K2NaH2F in Cm, +2.4% biaxial strain in the (001) plane by PET-MAD-S 1.6 (machine-learned potential) => total energy per atom referenced to zero strain 2.983 meV per atom, average in-plane stress (tensile positive) 1.043 GPa
BaSr2Ca2O5 in C2/m by MACE-MPA-0+D3(BJ) (machine-learned potential) => E_form -3.0 eV/atom
HgHf2Ti in P4/mmm by PBEsol => E_form -0.1 eV/atom
BaCuZn₃ in I4mm, tetragonal, in the BaPtZn₃ lattice by HSE06 => theoretical band-gap energy 0.0 eV
Fe₆Al₃VSi₂ in Cmmm, orthorhombic, +1.6% axial strain in the [001] direction by r2SCAN (remark: without LO-TO splitting) => top zone-centre optical mode 399 cm-1
MgAg₂SiSe₄ in I4̄, tetragonal by r2SCAN+rVV10 => atomic volume 25 A^3/atom
MnCo₄Ga₃ in R3̄m, rhombohedral, -3.6% (0001) biaxial strain by r2SCAN+rVV10 => near-Fermi-level density of states (DOS, window half-width ≈ 0.2 eV) 0.506 states/eV per atom, degree of spin polarisation around E_F 36.71 %, largest local magnetic moment (spin contribution) 3.176 Bohr magnetons, total energy per atom referenced to zero strain 41.28 meV per atom, average in-plane stress (tensile positive) -16.50 GPa
Gd₂Si₂O₇ in C2/m, monoclinic by DD-r2SCANH => theoretical band-gap energy 7.7 eV